Calculated properties

- AgO (#88), H(i) center: r²SCAN, against HSE06's band edges defect's donor level, below the conduction-band bottom 0.14 eV, defect's deepest level, from the nearer band edge 0.14 eV, formation energy of interstitial H⁺ at the valence-band top -0.80 eV
- BiK3Te3 (#198), H(i) center: r²SCAN+rVV10, against HSE06's band edges defect's donor level, below the conduction-band bottom 0.97 eV, defect's acceptor level, above the valence-band top 1.40 eV, defect's deepest level, from the nearer band edge 0.97 eV
- CuGeSiP3 (Cc), interstitial H: r²SCAN, against HSE06's band edges defect's donor level, below the conduction-band bottom 0.18 eV, defect's acceptor level, above the valence-band top 0.59 eV, defect's deepest level, from the nearer band edge 0.18 eV, formation energy of interstitial H⁺ at the valence-band top 1.19 eV
- kyanite (Al2SiO5) (P-1), interstitial Ar: r²SCAN, against HSE06's band edges defect's donor level, below the conduction-band bottom 6.21 eV, defect's acceptor level, above the valence-band top 7.37 eV, defect's deepest level, from the nearer band edge 1.48 eV
- AlCdSbTe (#160), H(i) center: r²SCAN, against HSE06's band edges defect's donor level, below the conduction-band bottom 0.72 eV, defect's acceptor level, above the valence-band top 0.96 eV, defect's deepest level, from the nearer band edge 0.72 eV, formation energy of interstitial H⁺ at the valence-band top 0.91 eV
- AsLi2Na (#225), H(i) center: r²SCAN+rVV10, against HSE06's band edges defect's donor level, below the conduction-band bottom 0.88 eV, defect's deepest level, from the nearer band edge 0.87 eV, formation energy of interstitial H⁺ at the valence-band top 0.99 eV
- Li2O7Sn3 (#2), Al(Sn) center: r²SCAN+rVV10, against HSE06's band edges defect's donor level, below the conduction-band bottom 2.94 eV, defect's acceptor level, above the valence-band top 1.66 eV, defect's deepest level, from the nearer band edge 1.66 eV
- CaGeO3 perovskite (Pnma), interstitial Cl: r²SCAN, against HSE06's band edges defect's donor level, below the conduction-band bottom 1.29 eV, defect's acceptor level, above the valence-band top 3.32 eV, defect's deepest level, from the nearer band edge 1.29 eV